Computed values

- tetragonal magnesium manganite: DFT-HSE06 clamped-ion dielectric permittivity ε(∞) 4.08, index of refraction (n) 2.02, refractive index anisotropy (Δn) 0.242, reflectivity below the band gap 0.114, clamped-ion polarisability 9.26 Å³ per formula unit
- Li4P4O8N4H4·4H2O in P-1: DFT-HSE06 clamped-ion dielectric permittivity ε(∞) 2.33, index of refraction (n) 1.53, refractive index anisotropy (Δn) 0.026, reflectivity below the band gap 0.043, clamped-ion polarisability 25.2 Å³ per formula unit
- O5 Pr2 S2 Ti2 in I4/mmm: DFT-r2SCAN clamped-ion dielectric permittivity ε(∞) 6.20, index of refraction (n) 2.49, refractive index anisotropy (Δn) 0.015, reflectivity below the band gap 0.182, clamped-ion polarisability 26.5 Å³ per formula unit, frequency of the highest polar LO mode 1027 cm^-1
- CaMg3Si4O12 in C2: DFT-HSE06 clamped-ion dielectric permittivity ε(∞) 2.73, index of refraction (n) 1.65, refractive index anisotropy (Δn) 0.024, reflectivity below the band gap 0.060, clamped-ion polarisability 18.9 Å³ per formula unit
- Ir1 S1 Si1 in P21: DFT-HSE06 clamped-ion dielectric permittivity ε(∞) 12.8, index of refraction (n) 3.58, refractive index anisotropy (Δn) 0.075, reflectivity below the band gap 0.317, clamped-ion polarisability 9.02 Å³ per formula unit
- Ti2GeO6 in P42/mnm: DFT-HSE06 clamped-ion dielectric permittivity ε(∞) 5.28, index of refraction (n) 2.30, refractive index anisotropy (Δn) 0.168, reflectivity below the band gap 0.155, clamped-ion polarisability 12.7 Å³ per formula unit
- Cu2 Ga1 O4 Sc1 in P-3m1: DFT-r2SCAN clamped-ion dielectric permittivity ε(∞) 5.52, ionic permittivity 5.65, index of refraction (n) 2.35, refractive index anisotropy (Δn) 0.241, reflectivity below the band gap 0.162, clamped-ion polarisability 13.6 Å³ per formula unit
- Al2 Ga1 O6 V1 in R3: r²SCAN+U and HSE06 clamped-ion dielectric permittivity ε(∞) 3.77, ionic permittivity 9.50, index of refraction (n) 1.94, refractive index anisotropy (Δn) 0.046, reflectivity below the band gap 0.103, clamped-ion polarisability 10.5 Å³ per formula unit
- Sr2YF8 in P-1: r²SCAN and HSE06 (remark: has imaginary modes) clamped-ion dielectric permittivity ε(∞) 2.49, index of refraction (n) 1.58, refractive index anisotropy (Δn) 0.207, reflectivity below the band gap 0.050, clamped-ion polarisability 12.0 Å³ per formula unit, frequency of the highest polar LO mode 458 cm^-1
- Na2Co(SeO4)2·2H2O in P-1: r²SCAN+U and HSE06 clamped-ion dielectric permittivity ε(∞) 2.65, ionic permittivity 4.51, index of refraction (n) 1.63, refractive index anisotropy (Δn) 0.055, reflectivity below the band gap 0.057, clamped-ion polarisability 17.3 Å³ per formula unit
- Cl2 O3 Rb1 Se1 Y1 in P-1: DFT-HSE06 clamped-ion dielectric permittivity ε(∞) 2.58, index of refraction (n) 1.61, refractive index anisotropy (Δn) 0.083, reflectivity below the band gap 0.054, clamped-ion polarisability 16.0 Å³ per formula unit
- Ge1 Mg1 Na2 O4 in Pc: DFT-r2SCAN clamped-ion dielectric permittivity ε(∞) 2.59, ionic permittivity 2.79, index of refraction (n) 1.61, refractive index anisotropy (Δn) 0.013, reflectivity below the band gap 0.055, clamped-ion polarisability 8.83 Å³ per formula unit
- O2 Rb1 Sc1 in R-3m: DFT-r2SCAN clamped-ion dielectric permittivity ε(∞) 3.75, ionic permittivity 13.5, index of refraction (n) 1.94, refractive index anisotropy (Δn) 0.129, reflectivity below the band gap 0.102, clamped-ion polarisability 6.68 Å³ per formula unit
- tavorite lithium vanadium fluorophosphate: r²SCAN+U and HSE06 clamped-ion dielectric permittivity ε(∞) 2.94, ionic permittivity 5.50, index of refraction (n) 1.71, refractive index anisotropy (Δn) 0.116, reflectivity below the band gap 0.069, clamped-ion polarisability 8.18 Å³ per formula unit
- Cd1 Te5 Zn4 in P3m1: DFT-HSE06 clamped-ion dielectric permittivity ε(∞) 7.17, index of refraction (n) 2.68, refractive index anisotropy (Δn) 0.044, reflectivity below the band gap 0.208, clamped-ion polarisability 47.1 Å³ per formula unit
- La2NiO4 in Cmce: PBEsol+U clamped-ion dielectric permittivity ε(∞) 5.34, ionic permittivity 29.7, index of refraction (n) 2.31, refractive index anisotropy (Δn) 0.105, reflectivity below the band gap 0.157, clamped-ion polarisability 13.3 Å³ per formula unit